{"formula": "a shorted capacitor of wurtzite Al0.67Sc0.33N (0001) between Mo(110) electrodes", "case": "8 cation planes thick, ordered alloy with zigzag chains of the rarer cation, bcc Mo strained to fit the film, abrupt single-domain model, with Al in place of all the outermost cations at its top interface, polarized toward the top interface, at the interface that the polarization points away from", "xc": "r²SCAN+rVV10", "remark": "not checked against measurements", "Sc(film)–Mo(electrode) contacts per unit interface area [per nm²]": 15.7, "d_min(Sc_film–Mo_electrode) [Å]": 2.75, "average contact length d_avg from scandium in the film to molybdenum in the electrode [Å]": 3.29}